compound  space group  case  theory  remark  result
monoclinic HfO2  -  C interstitial (C_i), spin state with total moment 1 μB for defect charge -3 and 0 μB for defect charge -4, metastable form of the defect at charge -4  r2SCAN  one charge is never the lowest (negative U); the same atoms are lower as another defect; the host also self-traps holes; such energies were too low in their lab check  vertical emission energy if radiative (hole capture at charge -4) 2.25 eV
diamond cubic Si  -  Pt on a lattice site (Pt_Si), N↑ − N↓ equivalent to 0 μB at q = +2 and 1 μB at q = +1  HSE06  such energies were too low in their lab check  vertical emission energy if radiative (electron capture at charge +2) 0.97 eV; vertical photoionization energy (hole release from charge +2) 0.17 eV
4H-SiC  P63mc  C on Si's site next to interstitial H, on the quasi-cubic site of Si, net spin 1 μB at charge 0 and 0 μB at charge -1  HISS  such values missed their lab check  vertical emission energy if radiative (electron capture at charge 0) 0.12 eV; vertical photoionization energy (electron release from charge -1) 1.60 eV; vertical emission energy if radiative (hole capture at charge -1) 2.08 eV; vertical photoionization energy (hole release from charge 0) 3.56 eV